First-principles data

crystal; system; functional; remark; ¹⁷O quadrupolar coupling constant C_Q [MHz]
low-density a-InGaZnO4 (ρ = 5.53 g/cm³); "O atom (bonded to 2 In and 1 Ga; 3.81 Å from the defect) at interstitial H (charge +1; as a hydroxyl; nearest metals Ga at 2.3 Å, In at 2.8 Å, In at 2.9 Å, In at 3.2 Å and In at 3.3 Å)"; LAK on r2SCAN geometries; "such values missed their lab check; a learned potential made the glass"; 5.59